First-principles data

rutile SnO2 (space group P42/mnm), Co on Sn's site, neutral, 1 unpaired electron
functional: PBEsol
distance from Co to O (the 2 nearest O): 1.91 Å
distance from Co to O (the 3rd to 6th nearest O): 1.93 Å